Calculated properties

HSE06 predicts that BeB₂C₂ (No. 9) has an average volume per atom of 7.8 Å³/atom.